Task: estimate the r²SCAN result for HfNb5Pd2 (No. 71).
Answer: average distance between Hf and its 14 nearest neighbours 3.087 Å